Calculated properties

LAK on r²SCAN geometries gives a Zn atom (bonded to 4 O; 3.54 Å from the defect) at an O vacancy (charge +2; the missing O was bonded to 2 Ga and 1 Zn; nearest metals Ga at 2.3 Å, Zn at 2.3 Å, Ga at 2.4 Å, Ga at 3.1 Å and Ga at 3.4 Å) in amorphous Ga-Zn-O with Ga:Zn = 2:1 (remark: such values missed their lab check; a learned potential made the glass) a quadrupole coupling C_Q of ⁶⁷Zn of -22.3 MHz.
rev-vdW-DF2 gives Al(CH3)2F adsorbed on Al/Ru-terminated RuAl(110) (remark: some starts fell apart, so it may be short-lived) a shortest bond from adsorbate Al to surface Ru of 2.51 Å, a shortest bond from adsorbate Al to surface Al of 2.74 Å, a shortest bond from adsorbate C to surface Ru of 2.32 Å, a shortest bond from adsorbate F to surface Al of 1.97 Å, a longest Al-C bond length within the adsorbate of 2.17 Å and a Al-F bond length within the adsorbate of 1.83 Å.
rev-vdW-DF2 predicts that CH3O* on Rh(211) at an acac precoverage of 1.7 nm⁻² (1.78 nm² cell, acac: acetylacetonate) has a net Bader charge on the adsorbate of -0.42 e, a work function change on adsorption of -0.06 eV and a highest harmonic wavenumber of the adsorbate of 2975 cm-1.
r²SCAN+rVV10 predicts that H2 on the fully Si–H terminated 4H-SiC(0001) surface (molecular adsorption, coverage 1.02 nm⁻²) has a shortest nonbonded distance from adsorbate H to surface H of 2.85 Å and a largest change in H-H bond length on adsorption of 0.001 Å.
HSE06-D3(BJ)//r²SCAN+rVV10 predicts that the etch reaction GaF3(s) + CH3CN(g) → GaF3(CH3CN)(g) of periodic bulk crystal of GaF3 (space group R-3c) (remark: only r2SCAN+rVV10 has a lab check's verdict) has an overall reaction energy per atom removed of 1.33 eV.
HSE06 predicts that gadolinium replacing gallium (GdGa) in Al7GaN8 (space group Cm, No. 8) (chemically ordered alloy, elemental reservoirs (Δμ_i = 0 for all species)) (remark: the guest's 4f shell is frozen; not checked against measurements) has a formation energy with Fermi level in mid gap of 0.20 eV, a most stable charge with Fermi level in mid gap of 0.00 e, a formation energy with Fermi level at valence band top (charge +1) of -0.04 eV and a formation energy with Fermi level at valence band top (charge 0) of 0.20 eV.
r2SCAN gives a boron–yttrium defect pair (BSi–YHf) in hafnon (hafnium(IV) silicate) (charge 0, atom: Y with 8 O at 2.18 to 2.64 Å, part of the defect) a Bader charge of Y (ground state) of 2.29 e.
PW6B95-D3(BJ)//ωB97X-D3(BJ) gives the gas-phase silylation Cu(iPr-amd) + SiHCl3 → Cu(SiCl3) + HiPr-amd (HiPr-amd: N,N'-diisopropylacetamidine, iPr-amd: N,N'-diisopropylacetamidinate) (remark: not checked against measurements) a reaction enthalpy at 298 K of -23.8 kJ/mol.
r2SCAN gives the Mn_Sc substitutional defect at the Al3Sc(111)/Ti(0001) coincidence-lattice interface (0.87 nm² of interface per solute atom, supercell with 1:4 surface cells, rotation angle 0°, in-plane strains in Ti of -1.6% and -1.6%) (remark: not checked against measurements; an idealized interface, with no sites tried inside the Ti; the conductor would break within itself first) a free-surface segregation energy from a substitutional site in bulk Al3Sc (negative if bound) (solute on the Ti fracture surface) of 1.19 eV.
PBEsol predicts that a kink in the B step (close-packed, with a triangular microfacet) on the (111) surface of Pt (space group Fm-3m) (unreconstructed, from the vicinal (9 11 5) surface with kinks 6.9 Å apart and terraces 8.0 Å wide) (remark: the same calculation in r2SCAN+rVV10 missed its lab check) has a kink formation energy of 317 meV, a mean distance between thermal kinks (estimated at 25 °C for independent kinks) of 32000 nm, a mean distance between thermal kinks (estimated at 200 °C for independent kinks) of 330 nm and a mean distance between thermal kinks (estimated at 400 °C for independent kinks) of 33 nm.
HSE06 on r²SCAN geometries gives a recoiling Si atom in Si2N2O (disilicon dinitride oxide) (sinoite structure, c < b < a, PKA bonded to 3 N and 1 O, 200-atom cell, 0 K, recoil along [-1 0.3 -0.33], 23° from the nearest bond direction, impact parameter 0.6 Å to the O atom 1.5 Å ahead, single trajectory at E_PKA = 32.6 eV) (remark: not checked against measurements) a potential energy over the perfect crystal's (at the trajectory's highest frame) of 27.00 eV.
r²SCAN+rVV10 gives the band of the antisymmetric C-H stretch of CH3 bonded to Si (6 modes per cell) at the reacting site after the step O-H* + SiMe3(NMe2) → O-SiMe3* + HNMe2 on amorphous HfO2 with 6.7 OH/nm² (slab model with a cell area of 1.2 nm²) (remark: such values missed their lab check in r2SCAN+rVV10; one small patch, and a learned potential made the glass; the product may have lower forms) a harmonic wavenumber (intensity-weighted mean) of 3083 cm-1, an anharmonic wavenumber (Morse estimate) of 2955 cm-1 and a harmonic wavenumber with D in place of H of 2279 cm-1.
HSE06-D3(BJ)//r²SCAN+rVV10 gives the etch step *Ga + *OH + HF(g) → *Ga-F + H2O(g) (HF turning OH into H2O; once the site has reacted with 1 HF) on unpassivated β-Ga2O3 (010) surface (lateral cell size: 1.37 nm²) (remark: the surface is metastable, as it has a lower form) a lowest unoccupied level of the slab (after the step, with any gaseous product gone, relative to vacuum) of -4.44 eV.
HSE06 on r²SCAN geometries gives an O atom (bonded to 1 In, 1 Ga and 2 Zn; 2.61 Å from the defect) at an O vacancy holding one H (charge -1; as H on metal; the missing O was bonded to 2 In and 2 Zn; nearest metals In at 2.0 Å, Zn at 2.0 Å, In at 2.1 Å, Zn at 2.3 Å and Ga at 3.4 Å) in amorphous In-Ga-Zn oxide (In:Ga:Zn = 2:1:2) (remark: such values missed their lab check; a learned potential made the glass; it may ionize in a larger cell; metals trap two of the electrons, and in HSE06 such forms are almost never as stable as charge +1) a quadrupole coupling C_Q of ¹⁷O of -3.19 MHz.
r2SCAN predicts that an O atom (bonded to 4 Zn; 3.95 Å from the defect) at an O vacancy (charge +2; the missing O was bonded to 3 In and 1 Zn; nearest metals In at 2.0 Å, Zn at 2.3 Å, In at 2.4 Å, In at 2.7 Å and In at 3.5 Å) in amorphous In-Zn-O with In:Zn = 1:3 (remark: such values missed their lab check; a learned potential made the glass; includes a lasting rearrangement of the glass) has a quadrupole coupling C_Q of ¹⁷O of 2.50 MHz and a field-gradient asymmetry η of 0.51.
r²SCAN on HSE06 geometries predicts that a nitrogen–silicon defect pair (NO–SiAl) in θ-aluminum(III) oxide (space group C2/m, No. 12) (charge +1, spin 1/2, on the Al site with 4 O at a mean 1.77 Å and the O site with 3 Al at a mean 1.79 Å, about C1 symmetry, nucleus: O with 3 Al at 1.76 to 1.86 Å, 2.89 Å from the atom with the most spin) has a quadrupole coupling eQVzz/h of ¹⁷O of 3.49 MHz and a net spin on the atom (in its Voronoi cell) of 0.024 electrons.